Calculated properties

[HSE] Nb3As5O15 (Pnc2): theoretical VBM–CBM gap = 2.7 eV
[DD-r2SCANH with spin-orbit coupling] CuAl5Se8 (F-43m): theoretical VBM–CBM gap = 1.9 eV
[HSE] KAlSe2 (I4/mcm): theoretical VBM–CBM gap = 3.9 eV
[GW (G0W0 from r2SCAN)] LiNbO3-type ZnSnO3 (R3c), start: r²SCAN: theoretical VBM–CBM gap = 3.6 eV [expt.: band gap = 3.4 eV]
[HSE] Sr3Ge2Se7 (P2_1/c): theoretical VBM–CBM gap = 2.5 eV
[HSE] Na5SbO5 (C2/m): theoretical VBM–CBM gap = 3.5 eV
[OFR2] CsCl-type FeCo: theoretical VBM–CBM gap = 0.0 eV [expt.: FeCo (phase not stated): band gap = 0 eV (metallic, no gap)]
[r²SCAN] Sc4CN (P2/m): theoretical VBM–CBM gap = 0.0 eV